| Formula | Symmetry | System | Functional | Remark | Result |
|---|---|---|---|---|---|
| Na3CrCl6 | P-31c | Se substituting for Cl, 1 in 24 | DFT-r2SCAN | doubtful | cell length a 6.814 Å; lattice parameter c 12.12 Å; ⟨d_NN⟩ at the dopant site 2.411 Å; relative change in volume per atom 0.973 % |
| Y₃PdAg₂ | P3̄m1, no. 164 | Li at the Pd position, 1 of 6 replaced | DFT-r2SCAN | - | cell length a 5.078 Å; lattice parameter c 6.227 Å; average bond length at the dopant site (8 nearest neighbors) 3.187 Å; relative change in volume per atom 0.903 % |
| ordered Sn₀.₅Ge₀.₂₅Si₀.₂₅ | I4̄2d, no. 122 | - | DFT-r2SCAN | - | cell length a 6.071 Å; lattice parameter c 12.14 Å |
| Au₃Ag₂In₄ | P3m1, no. 156 | - | DFT-r2SCAN | - | cell length a 4.513 Å; lattice parameter c 11.55 Å; mass per unit volume 10.32 g/cm3; avg. NN distance r_NN 2.772 Å; shortest interatomic contact 2.740 Å |
| Co₄NiCu | P3m1, no. 156 | Fe at the Co position (site 4 of 8), with 4.17% iron | DFT-r2SCAN | - | cell length a 2.477 Å; lattice parameter c 24.39 Å; average bond length at the dopant site (12 nearest neighbors) 2.493 Å; relative change in volume per atom 0.304 % |
| Nb₃Si₂ | P4/mbm, no. 127 | Mn at the Nb position (6-fold site), 1 of 18 replaced | DFT-r2SCAN | - | cell length a 6.731 Å; lattice parameter c 3.486 Å; average bond length at the dopant site (6 nearest neighbors) 2.583 Å; relative change in volume per atom -0.552 % |
| Nb2Zn3Ga | R-3m | - | DFT-r2SCAN | - | cell length a 4.983 Å; lattice parameter c 12.44 Å |
| Hf2NbSnS8 | P2/m | N substituting for S (next to 1 Hf and 2 Sn), 1 in 16 | r2SCAN+D3(BJ) | - | cell length a 5.865 Å; lattice parameter b 3.541 Å; lattice parameter c 12.46 Å; average bond length at the dopant site (3 nearest neighbors) 2.076 Å; relative change in volume per atom -1.237 % |